crystal  case  theory  remark  result
a-InGaZnO<sub>4</sub> (cooling rate 3 K/ps)  Zn atom (bonded to 4 O; 3.22 Å from the defect) at an O vacancy (charge 0; the missing O was bonded to 2 In and 1 Ga; nearest metals Ga at 1.5 Å, In at 1.8 Å, In at 2.4 Å, Zn at 3.2 Å and Zn at 3.2 Å)  LAK on r2SCAN geometries  such values missed their lab check; a learned potential made the glass  ⁶⁷Zn quadrupolar coupling constant C_Q 15.4 MHz
non-crystalline In–Ga–Zn oxide with [In]:[Ga]:[Zn] = 1:1:4  Zn atom (bonded to 4 O; 3.25 Å from the defect) at an O vacancy (charge +2; the missing O was bonded to 1 In, 1 Ga and 1 Zn; nearest metals Ga at 1.9 Å, In at 2.1 Å, Zn at 2.3 Å, Zn at 3.2 Å and Zn at 3.3 Å)  DFT-r2SCAN  such values missed their lab check; a learned potential made the glass; includes a lasting rearrangement of the glass  ⁶⁷Zn quadrupolar coupling constant C_Q 16.5 MHz; EFG asymmetry parameter η 0.69
amorphous In-Ga-Zn oxide (In:Ga:Zn = 1:3:2)  Zn atom (bonded to 3 O; to 5 O without the defect; 2.42 Å from the defect) at interstitial H (charge -1; as H on metal; nearest metals Ga at 1.6 Å, Ga at 2.4 Å, Zn at 2.4 Å, Ga at 2.8 Å and Zn at 2.9 Å)  DFT-r2SCAN  such values missed their lab check; a learned potential made the glass; usually not the lowest form at this charge; includes a lasting rearrangement of the glass; the sign means little, as η is near 1  ⁶⁷Zn quadrupolar coupling constant C_Q 44.2 MHz; EFG asymmetry parameter η 0.92
non-crystalline In–Ga–Zn oxide with [In]:[Ga]:[Zn] = 1:3:6  Zn atom (bonded to 4 O at 1.89 to 2.03 Å) (the higher in coupling of 2 such), pristine, quenched model 3  DFT-r2SCAN  such values missed their lab check; a learned potential made the glass  ⁶⁷Zn quadrupolar coupling constant C_Q -19.4 MHz; EFG asymmetry parameter η 0.27
non-crystalline In–Ga–Zn oxide with [In]:[Ga]:[Zn] = 4:2:3  Zn atom (bonded to 5 O; 3.40 Å from the defect) at an O vacancy (charge +2; the missing O was bonded to 2 In and 1 Ga; nearest metals In at 2.3 Å, In at 2.3 Å, Ga at 2.4 Å, Zn at 2.6 Å and Zn at 3.4 Å)  DFT-r2SCAN  such values missed their lab check; a learned potential made the glass  ⁶⁷Zn quadrupolar coupling constant C_Q 13.0 MHz; EFG asymmetry parameter η 0.89
non-crystalline In–Ga–Zn oxide with [In]:[Ga]:[Zn] = 2:2:1  Zn atom (bonded to 4 O at 1.91 to 2.03 Å), pristine, quenched model 4  LAK on r2SCAN geometries  such values missed their lab check; a learned potential made the glass  ⁶⁷Zn quadrupolar coupling constant C_Q -20.7 MHz
non-crystalline In–Ga–Zn oxide with [In]:[Ga]:[Zn] = 1:1:2  Zn atom (bonded to 5 O; to 4 O without the defect; 2.51 Å from the defect) at interstitial H (charge +1; as a hydroxyl; nearest metals In at 2.5 Å, Zn at 2.5 Å, Zn at 2.5 Å, Ga at 2.9 Å and In at 3.2 Å)  LAK on r2SCAN geometries  such values missed their lab check; a learned potential made the glass  ⁶⁷Zn quadrupolar coupling constant C_Q -19.7 MHz
non-crystalline In–Ga–Zn oxide with [In]:[Ga]:[Zn] = 2:1:2  Zn atom (bonded to 4 O at 1.94 to 2.01 Å), pristine, quenched model 3  DFT-r2SCAN  such values missed their lab check; a learned potential made the glass; the sign means little, as η is near 1  ⁶⁷Zn quadrupolar coupling constant C_Q -9.2 MHz; EFG asymmetry parameter η 0.93
non-crystalline In-Zn oxide of metal composition In:Zn = 1:2  Zn atom (bonded to 4 O at 1.99 to 2.04 Å), pristine, quenched model 1  r2SCAN with semicore states  such values missed their lab check; a learned potential made the glass  ⁶⁷Zn quadrupolar coupling constant C_Q -18.5 MHz
amorphous Ga-Zn oxide (Ga:Zn = 1:5)  Zn atom (bonded to 3 O; 3.61 Å from the defect) at interstitial H (charge -1; as H on metal; nearest metals Zn at 1.6 Å, Zn at 1.7 Å, Zn at 3.2 Å, Zn at 3.2 Å and Zn at 3.2 Å)  LAK on r2SCAN geometries  such values missed their lab check; a learned potential made the glass; usually not the lowest form at this charge  ⁶⁷Zn quadrupolar coupling constant C_Q 56.7 MHz
non-crystalline In–Ga–Zn oxide with [In]:[Ga]:[Zn] = 5:1:6  Zn atom (bonded to 4 O at 1.88 to 2.04 Å), pristine, quenched model 1  r2SCAN with semicore states  such values missed their lab check; a learned potential made the glass; the sign means little, as η is near 1  ⁶⁷Zn quadrupolar coupling constant C_Q -19.9 MHz
non-crystalline In-Zn oxide of metal composition In:Zn = 5:1  Zn atom (bonded to 4 O at 1.93 to 2.07 Å), pristine, quenched model 2  LAK on r2SCAN geometries  such values missed their lab check; a learned potential made the glass; the sign means little, as η is near 1  ⁶⁷Zn quadrupolar coupling constant C_Q 19.3 MHz
non-crystalline In-Zn oxide of metal composition In:Zn = 1:3  Zn atom (bonded to 4 O; 2.81 Å from the defect) at an O vacancy holding one H (charge -1; as H on metal; the missing O was bonded to 1 In and 3 Zn; nearest metals Zn at 1.5 Å, Zn at 1.8 Å, In at 2.0 Å, Zn at 2.5 Å and Zn at 3.1 Å)  DFT-r2SCAN  such values missed their lab check; a learned potential made the glass; it may ionize in a larger cell; metals trap two of the electrons, and in HSE06 such forms are almost never as stable as charge +1  ⁶⁷Zn quadrupolar coupling constant C_Q 36.0 MHz; EFG asymmetry parameter η 0.15
non-crystalline In-Zn oxide of metal composition In:Zn = 1:1  Zn atom (bonded to 4 O; 2.87 Å from the defect) at interstitial H (charge +1; as a hydroxyl; nearest metals Zn at 2.3 Å, Zn at 2.5 Å, In at 2.6 Å, Zn at 2.9 Å and In at 2.9 Å)  HSE06 on r2SCAN geometries  such values missed their lab check; a learned potential made the glass  ⁶⁷Zn quadrupolar coupling constant C_Q -15.3 MHz
amorphous In-Ga-Zn oxide (In:Ga:Zn = 2:1:3)  Zn atom (bonded to 4 O; 2.83 Å from the defect) at interstitial H (charge -1; as H on metal; nearest metals Zn at 1.6 Å, Zn at 1.9 Å, Zn at 2.8 Å, Zn at 3.0 Å and In at 3.1 Å)  DFT-r2SCAN  such values missed their lab check; a learned potential made the glass; the structure isn't a minimum in HSE06; usually not the lowest form at this charge  ⁶⁷Zn quadrupolar coupling constant C_Q 25.4 MHz; EFG asymmetry parameter η 0.47
amorphous Ga-Zn oxide (Ga:Zn = 1:2)  Zn atom (bonded to 4 O; 3.26 Å from the defect) at interstitial H (charge -1; as a hydroxyl; nearest metals Zn at 2.5 Å, Zn at 2.7 Å, Zn at 2.8 Å, Ga at 2.9 Å and Ga at 3.0 Å)  LAK on r2SCAN geometries  such values missed their lab check; a learned potential made the glass; it may ionize in a larger cell; metals trap two of the electrons, and in HSE06 such forms are almost never as stable as charge +1  ⁶⁷Zn quadrupolar coupling constant C_Q 23.7 MHz
non-crystalline In-Zn oxide of metal composition In:Zn = 1:5  Zn atom (neighbours O at 1.95, 1.99 and 2.01 Å; H at 1.63 Å; nearest metal Zn at 2.81 Å; 1.63 Å from the defect) at an O vacancy holding one H (charge -1; as H on metal; the missing O was bonded to 4 Zn; nearest metals Zn at 1.8 Å, Zn at 1.9 Å, Zn at 2.2 Å, Zn at 2.8 Å and Zn at 3.4 Å)  DFT-r2SCAN  such values missed their lab check; a learned potential made the glass; it may ionize in a larger cell; metals trap two of the electrons, and in HSE06 such forms are almost never as stable as charge +1  ⁶⁷Zn quadrupolar coupling constant C_Q -14.1 MHz; EFG asymmetry parameter η 0.45
non-crystalline Ga-Zn oxide of metal composition Ga:Zn = 1:1  Zn atom (bonded to 4 O and 1 H; to 4 O without the defect; 1.91 Å from the defect) at an O vacancy holding one H (charge -1; as H on metal; the missing O was bonded to 2 Ga and 1 Zn; nearest metals Ga at 1.9 Å, Zn at 1.9 Å, Ga at 2.4 Å, Zn at 3.2 Å and Ga at 3.3 Å)  DFT-r2SCAN  such values missed their lab check; a learned potential made the glass; metals trap two of the electrons, and in HSE06 such forms are almost never as stable as charge +1  ⁶⁷Zn quadrupolar coupling constant C_Q -23.3 MHz; EFG asymmetry parameter η 0.85
non-crystalline In-Zn oxide of metal composition In:Zn = 2:1  Zn atom (bonded to 4 O at 1.98 to 2.04 Å), pristine, quenched model 2  r2SCAN with semicore states  such values missed their lab check; a learned potential made the glass  ⁶⁷Zn quadrupolar coupling constant C_Q -11.7 MHz
non-crystalline In–Ga–Zn oxide with [In]:[Ga]:[Zn] = 5:1:3  Zn atom (bonded to 4 O and 1 H; to 4 O without the defect; 1.94 Å from the defect) at interstitial H (charge -1; as H on metal; nearest metals Zn at 1.7 Å, Zn at 1.8 Å, Zn at 1.9 Å, In at 3.3 Å and In at 3.3 Å)  DFT-r2SCAN  such values missed their lab check; a learned potential made the glass; usually not the lowest form at this charge  ⁶⁷Zn quadrupolar coupling constant C_Q 12.5 MHz; EFG asymmetry parameter η 0.46
amorphous In-Ga-Zn oxide (In:Ga:Zn = 2:1:1)  Zn atom (bonded to 4 O; 2.62 Å from the defect) at interstitial H (charge -1; as H on metal; nearest metals Ga at 1.8 Å, In at 2.1 Å, Zn at 2.6 Å, Zn at 2.7 Å and In at 3.0 Å)  DFT-r2SCAN  such values missed their lab check; a learned potential made the glass; usually not the lowest form at this charge  ⁶⁷Zn quadrupolar coupling constant C_Q 10.4 MHz; EFG asymmetry parameter η 0.42